Simulation summary

Within HSE06 on r2SCAN geometries, a Zn atom (neighbours O at 1.85, 1.92, 2.11 and 2.16 Å; nearest metal Ga at 2.82 Å; 2.77 Å from the defect) at an O vacancy (charge +1; the missing O was bonded to 1 Ga and 3 Zn; nearest metals Ga at 1.6 Å, Zn at 2.0 Å, Zn at 2.7 Å, Zn at 2.8 Å and Ga at 3.6 Å) in amorphous InGaZnO4 (remark: not checked against measurements; a learned potential made the glass; the isotropic part lacks core polarization; this form is never the stable one in HSE06) is found to have a contact hyperfine coupling to the Zn-67 nucleus of -3.9 MHz, a ⁶⁷Zn hyperfine principal value (smallest in magnitude) of -3.0 MHz, a zinc-67 principal hyperfine parameter A of intermediate magnitude of -4.1 MHz and a ⁶⁷Zn hyperfine tensor eigenvalue of greatest magnitude of -4.6 MHz. A Zn atom (neighbours O at 1.98, 2.01, 2.08 and 2.14 Å; nearest metal Ga at 2.91 Å; 2.14 Å from the defect) at an O vacancy (charge +1; the missing O was bonded to 2 Ga and 1 Zn; nearest metals Ga at 1.8 Å, Zn at 2.1 Å, Ga at 2.6 Å, Zn at 3.2 Å and Ga at 3.5 Å) in non-crystalline Ga-Zn oxide of metal composition Ga:Zn = 1:1 was studied in LAK on r2SCAN geometries (remark: not checked against measurements; a learned potential made the glass; the isotropic part lacks core polarization; this form is never the stable one in HSE06), where its contact hyperfine coupling to the Zn-67 nucleus equals 42.3 MHz, its ⁶⁷Zn hyperfine principal value (smallest in magnitude) equals 37.4 MHz, its zinc-67 principal hyperfine parameter A of intermediate magnitude equals 39.5 MHz and its ⁶⁷Zn hyperfine tensor eigenvalue of greatest magnitude equals 50.1 MHz. Within LAK on r2SCAN geometries, a Zn atom (neighbours O at 1.89, 1.98 and 1.98 Å; nearest metal Ga at 2.75 Å; 1.84 Å from the defect) at an O vacancy (charge +1; the missing O was bonded to 1 In, 1 Ga and 2 Zn; nearest metals Zn at 1.8 Å, Ga at 1.9 Å, In at 2.2 Å, Zn at 2.4 Å and In at 3.4 Å) in amorphous multicomponent oxide with In, Ga and Zn cations in a mole ratio of 1:1:2 (remark: not checked against measurements; a learned potential made the glass; it may ionize in a larger cell; the isotropic part lacks core polarization; this form is never the stable one in HSE06) is found to have a contact hyperfine coupling to the Zn-67 nucleus of 42.1 MHz, a ⁶⁷Zn hyperfine principal value (smallest in magnitude) of 32.8 MHz, a zinc-67 principal hyperfine parameter A of intermediate magnitude of 37.4 MHz and a ⁶⁷Zn hyperfine tensor eigenvalue of greatest magnitude of 56.0 MHz. Within LAK on r2SCAN geometries, a Zn atom (neighbours O at 1.89, 1.93, 1.95 and 1.95 Å; nearest metal Zn at 2.73 Å; 4.03 Å from the defect) at interstitial H (charge 0; as H on metal; nearest metals Zn at 1.7 Å, Zn at 2.0 Å, Zn at 2.2 Å, Zn at 2.7 Å and Zn at 2.8 Å) in non-crystalline In-Zn oxide of metal composition In:Zn = 1:3 (remark: a learned potential made the glass; the structure isn't a minimum in HSE06; the isotropic part lacks core polarization; this form is never the stable one in HSE06) is found to have a contact hyperfine coupling to the Zn-67 nucleus of 3.1 MHz, a ⁶⁷Zn hyperfine principal value (smallest in magnitude) of 0.9 MHz, a zinc-67 principal hyperfine parameter A of intermediate magnitude of 2.1 MHz and a ⁶⁷Zn hyperfine tensor eigenvalue of greatest magnitude of 6.4 MHz. Within HSE06 on r2SCAN geometries, a Zn atom (neighbours O at 1.94, 1.94, 2.02 and 2.04 Å; nearest metal Zn at 3.04 Å; 4.36 Å from the defect) at interstitial H (charge 0; as H on metal; nearest metals Zn at 1.7 Å, In at 2.5 Å, Zn at 3.1 Å, In at 3.1 Å and In at 3.3 Å) in amorphous In-Ga-Zn oxide (In:Ga:Zn = 5:1:6) (remark: a learned potential made the glass; the structure isn't a minimum in HSE06; the isotropic part lacks core polarization; this form is never the stable one in HSE06) is found to have a contact hyperfine coupling to the Zn-67 nucleus of -2.5 MHz, a ⁶⁷Zn hyperfine principal value (smallest in magnitude) of -1.0 MHz, a zinc-67 principal hyperfine parameter A of intermediate magnitude of -2.8 MHz and a ⁶⁷Zn hyperfine tensor eigenvalue of greatest magnitude of -3.6 MHz. Within r2SCAN, a Zn atom (neighbours O at 1.95, 1.98, 2.01 and 2.26 Å; nearest metal Zn at 2.83 Å; 2.08 Å from the defect) at an O vacancy (charge +1; the missing O was bonded to 2 In and 2 Zn; nearest metals In at 2.0 Å, Zn at 2.1 Å, In at 2.5 Å, Zn at 2.6 Å and Zn at 3.4 Å) in non-crystalline In-Zn oxide of metal composition In:Zn = 1:5 (remark: not checked against measurements; a learned potential made the glass; it may ionize in a larger cell; the isotropic part lacks core polarization; this form is never the stable one in HSE06) is found to have a contact hyperfine coupling to the Zn-67 nucleus of 15.1 MHz, a ⁶⁷Zn hyperfine principal value (smallest in magnitude) of 13.6 MHz, a zinc-67 principal hyperfine parameter A of intermediate magnitude of 14.6 MHz and a ⁶⁷Zn hyperfine tensor eigenvalue of greatest magnitude of 17.1 MHz. A Zn atom (neighbours O at 1.94, 1.96 and 1.97 Å; nearest metal Zn at 2.67 Å; 1.73 Å from the defect) at an O vacancy (charge +1; the missing O was bonded to 4 Zn; nearest metals Zn at 1.7 Å, Zn at 1.7 Å, Zn at 2.2 Å, Zn at 3.2 Å and Zn at 3.3 Å) in amorphous Ga-Zn oxide (Ga:Zn = 1:2) was studied in r2SCAN (remark: not checked against measurements; a learned potential made the glass; the structure isn't a minimum in HSE06; the isotropic part lacks core polarization; this form is never the stable one in HSE06), where its contact hyperfine coupling to the Zn-67 nucleus equals 242 MHz, its ⁶⁷Zn hyperfine principal value (smallest in magnitude) equals 229 MHz, its zinc-67 principal hyperfine parameter A of intermediate magnitude equals 233 MHz and its ⁶⁷Zn hyperfine tensor eigenvalue of greatest magnitude equals 265 MHz. A Zn atom (neighbours O at 1.94, 1.96 and 1.98 Å; H at 1.79 Å; nearest metal Zn at 2.81 Å; 1.79 Å from the defect) at interstitial H (charge 0; as H on metal; nearest metals Zn at 1.8 Å, Zn at 1.8 Å, Ga at 3.1 Å, In at 3.1 Å and Zn at 3.2 Å) in amorphous In-Ga-Zn oxide (In:Ga:Zn = 1:1:4) was studied in r2SCAN (remark: a learned potential made the glass; the structure isn't a minimum in HSE06; the isotropic part lacks core polarization; this form is never the stable one in HSE06), where its contact hyperfine coupling to the Zn-67 nucleus equals -34.2 MHz, its ⁶⁷Zn hyperfine principal value (smallest in magnitude) equals -23.2 MHz, its zinc-67 principal hyperfine parameter A of intermediate magnitude equals -34.8 MHz and its ⁶⁷Zn hyperfine tensor eigenvalue of greatest magnitude equals -44.7 MHz. A Zn atom (neighbours O at 1.84, 1.89 and 1.91 Å; nearest metal Zn at 2.97 Å; 4.65 Å from the defect) at an O vacancy (charge +1; the missing O was bonded to 1 Ga and 3 Zn; nearest metals Zn at 1.8 Å, Ga at 1.8 Å, Zn at 2.4 Å, Zn at 2.7 Å and Zn at 3.3 Å) in amorphous multicomponent oxide with In, Ga and Zn cations in a mole ratio of 1:3:6 was studied in HSE06 on r2SCAN geometries (remark: not checked against measurements; a learned potential made the glass; the isotropic part lacks core polarization; this form is never the stable one in HSE06), where its contact hyperfine coupling to the Zn-67 nucleus equals 14.0 MHz, its ⁶⁷Zn hyperfine principal value (smallest in magnitude) equals 12.9 MHz, its zinc-67 principal hyperfine parameter A of intermediate magnitude equals 13.6 MHz and its ⁶⁷Zn hyperfine tensor eigenvalue of greatest magnitude equals 15.4 MHz. The metal with the most spin at interstitial H (charge 0; with a neutral H atom or a hole on O) in amorphous In-Ga-Zn oxide (In:Ga:Zn = 2:1:2) was studied in LAK on r2SCAN geometries (remark: a learned potential made the glass; the isotropic part lacks core polarization; such forms are almost never the stable ones; most sites ionize in HSE06), where its isotropic ⁶⁷Zn hyperfine coupling (mean over 6 sites where that is Zn) equals -33.0 MHz, its isotropic ⁶⁷Zn hyperfine coupling (lowest of 6 sites where that is Zn) equals -56.0 MHz, its isotropic ⁶⁷Zn hyperfine coupling (highest of 6 sites where that is Zn) equals -12.0 MHz and its scatter (1σ) of the isotropic ⁶⁷Zn hyperfine coupling (over 6 sites where that is Zn) equals 23 MHz. Within LAK on r2SCAN geometries, a Zn atom (neighbours O at 1.93, 1.93 and 2.08 Å; nearest metal Ga at 2.81 Å; 2.14 Å from the defect) at an O vacancy holding one H (charge 0; as H on metal; the missing O was bonded to 2 Ga and 1 Zn; nearest metals Ga at 1.6 Å, Zn at 2.1 Å, Ga at 2.3 Å, Ga at 3.1 Å and Zn at 3.1 Å) in amorphous multicomponent oxide with In, Ga and Zn cations in a mole ratio of 1:2:1 (remark: not checked against measurements; a learned potential made the glass; the isotropic part lacks core polarization; this form is never the stable one in HSE06) is found to have a contact hyperfine coupling to the Zn-67 nucleus of 216 MHz, a ⁶⁷Zn hyperfine principal value (smallest in magnitude) of 204 MHz, a zinc-67 principal hyperfine parameter A of intermediate magnitude of 208 MHz and a ⁶⁷Zn hyperfine tensor eigenvalue of greatest magnitude of 237 MHz. A Zn atom (neighbours O at 1.95, 1.97, 1.98 and 2.03 Å; H at 1.74 Å; nearest metal Zn at 2.92 Å; 1.74 Å from the defect) at interstitial H (charge 0; as H on metal; nearest metals Zn at 1.7 Å, Zn at 1.8 Å, In at 3.0 Å, In at 3.1 Å and Zn at 3.2 Å) in non-crystalline In-Zn oxide of metal composition In:Zn = 1:1 was studied in r2SCAN (remark: a learned potential made the glass; the structure isn't a minimum in HSE06; the isotropic part lacks core polarization; this form is never the stable one in HSE06), where its contact hyperfine coupling to the Zn-67 nucleus equals -57.6 MHz, its ⁶⁷Zn hyperfine principal value (smallest in magnitude) equals -42.0 MHz, its zinc-67 principal hyperfine parameter A of intermediate magnitude equals -55.8 MHz and its ⁶⁷Zn hyperfine tensor eigenvalue of greatest magnitude equals -75.1 MHz.